1. (101) surface of α-cristobalite SiO2 with a single-silanol density of 4.9 nm⁻², N atom (in C4H14HfN3; bonded to 2 C and Hf; one of 2 alike) of the adsorbed product of the step O-Hf(C5H5)(NMe2)2* + NH3 → O-Hf(NH2)(NMe2)2* + CpH (earlier: HfCp(NMe2)3 binds at O-H and loses NMe2 as HNMe2), adsorbed at an areal density of 0.61/nm²: PBEsol ΔSCF on r2SCAN+rVV10 geometries (remark: not checked against measurements; the product may have lower forms) N 1s binding energy shift vs. N bound to 2 C and Hf in HfCp(NMe2)3 vapor 0.03 eV
2. β-N4Si3, Ti_Si–Va_N complex, charge -1, on the N site with 3 Si at 1.73 Å, atom: N with 2 Si at 1.69 to 1.70 Å and 1 Ti at 1.96 Å, 2.0 Å from the defect: r2SCAN ΔSCF (remark: such values missed their lab check) ΔEB(N 1s) relative to the same site in the perfect lattice -1.50 eV, ΔEB(N 1s) relative to the perfect-crystal N site average -1.40 eV, initial-state N 1s binding-energy shift with respect to the corresponding site in the pristine crystal -1.13 eV, final-state contribution to the N 1s core-level shift relative to the same site in the perfect crystal -0.37 eV